First-principles data

| Compound | System | Theory | Mean length of the Ga–N bonds to the ligand's amine donors [Å] | Average Ga–OH bond length [Å] | ⟨r(Ga–OH2)⟩ [Å] | Number of H-bonds donated to outer-shell waters | Number of H-bonds accepted by the solute from the outer waters |
|---|---|---|---|---|---|---|---|
| [Ga(C6H19N4)(OH)(H2O)2]³⁺(aq) | octahedral, singlet, ligand bound by 3 amine N, protonated at amine N; ligand, in any protonation state: triethylenetetramine | B3LYP-D4/C-PCM with 12 explicit outer waters | 2.125 | 1.894 | 2.060 | 10 | 1 |